compound  symmetry  case  theory  remark  Seebeck coefficient (1e+18 cm⁻³ doping, 900 K) [μV/K]  Seebeck coefficient (1e+19 cm⁻³ doping, 900 K) [μV/K]  Seebeck coefficient (1e+20 cm⁻³ doping, 900 K) [μV/K]  Seebeck coefficient (1e+21 cm⁻³ doping, 900 K) [μV/K]
monoclinic bismuth scandium selenide (Bi₃ScSe₆)  P2₁/m  electrons in the conduction band  r²SCAN + spin-orbit coupling  The undoped crystal's own electrons and holes change the coefficient by 10 μV/K or more up to 10¹⁹ per cm³ at 600 K and up to 10¹⁹ at 900 K, and the second set's often at heavier doping and lower temperature too. Those values hang on the gap, and on giving electrons and holes the same relaxation time. r2SCAN usually makes a gap too narrow. HSE06 gives these bands a gap of 0.56 eV  -113  -181  -198  -28
monoclinic tantalum sulfide (TaS₃)  P2₁/m  electrons in the conduction band  HSE06 + spin-orbit coupling  -  -87  -194  -197  -37
monoclinic barium indium oxide (Ba₈In₈O₁₉)  Cm  electrons in the conduction band  r²SCAN + spin-orbit coupling  -  -560  -363  -176  -27
trigonal copper indium gallium oxide (Cu₂InGaO₄)  P3̄m1  hole carriers  HSE06 + spin-orbit coupling  -  873  674  476  276